First-principles data

According to PBEsol on rescaled r2SCAN geometries, interstitial O in Re (P63/mmc) (under 1 bar each of H2O and H2, if no compound forms) (remark: the same calculation in r2SCAN missed its lab check on heats of solution) has a log10 of the solubility in O atoms per host atom (100 °C) of -37.0, a log10 of the solubility in O atoms per host atom (400 °C) of -21.5 and a log10 of the solubility in O atoms per host atom (800 °C) of -14.2.